Computed values

formula; space group; system; functional; remark; minimum resonant phonon-scattering frequency, sharp or broad, from the phase shifts δ(ω) [THz]
tetragonal rutile SnO₂; -; carbon-on-oxygen substitution (C_O), defect charge -1, spin magnetic moment 1 μ_B; r²SCAN + T-matrix; "not checked against measurements; the defect's scattering is probably a little low; a charged defect's resonance can depend on the cell's size; leaves out scattering by the defect's spin or reorientation"; 4.7
4H-SiC; P6₃mc, hexagonal; gadolinium-on-carbon substitution (Gd_C), polytype 4H, site C(k), defect charge +2, unpaired electrons: 1, Gd off-site after relaxation; PBEsol (partly with r²SCAN force constants) + T-matrix; "not checked against measurements; the defect's scattering is probably a little low; a charged defect's resonance can depend on the cell's size; leaves out scattering by the defect's spin or reorientation; from a small supercell, whose images affect the defect strongly; rough, as its distortion may be an artifact of one k-point"; 1.7
alpha-Al2O3; R-3c; H on O's site, charge -1, H relaxed off the site, like an interstitial beside a vacancy; PBEsol (partly with r²SCAN force constants) + T-matrix; "not checked against measurements; the defect's scattering is probably a little low; a charged defect's resonance can depend on the cell's size"; 3.7